bare Cu(111), reaction acetone → C3H5O* + H* (by C-H scission), 0.88 nm² cell
functional: r2SCAN+rVV10
transition-state Bader charge of the reacting C atom: -0.10 e
transition-state Bader charge of the reacting H atom: -0.11 e

bare (0001) face of ruthenium, reaction Hf(NEtMe)4 → C12H31HfN4* + H* (by C-H scission; Hf(NEtMe)4 = tetrakis(ethylmethylamido)hafnium) at a full inhibitor layer of (dimethylamino)trimethylsilane (bound by SiMe3(NMe2) → SiC5H14N* + ½ H2; 1.9 per nm²), 1.57 nm² cell
functional: r2SCAN+rVV10
remark: an unconfirmed saddle; the inhibitors move aside, over an unknown barrier
transition-state Bader charge of the reacting C atom: -0.18 e
transition-state Bader charge of the reacting H atom: -0.04 e